First-principles data

compound  space group  case  method  remark  result
Ta₆Mn₄CoPd  I4/mmm  -  DFT (PBEsol)  -  elastic constant C13 221.3 GPa; elastic constant C33 290.6 GPa; elastic constant C44 77.53 GPa; largest spin moment on one atom 1.206 μB; Poisson's ratio (Hill average) 0.371; longitudinal speed of sound in a polycrystal 4.852 km/s
AgCoS₂  C2/m  -  PET-OMat-S+D3(BJ) (machine-learned potential)  -  shear modulus (Hill average) 29.94 GPa; Young's modulus (Hill average) 81.71 GPa; highest zone-centre vibration of the computed cell 404.0 cm⁻¹; Poisson's ratio (Hill average) 0.365
CdZrCu₄  F4̄3m  -  DFT-LDA  -  density of states within about 0.2 eV of the Fermi level 0.229 states/eV per atom
Au₂CrO₂  P3̄m1  -0.5% equibiaxial strain in (0001)  r2SCAN+rVV10  doubtful: the k-mesh, or the interpolation on it, may be too coarse  net magnetic moment 0.5 μB/atom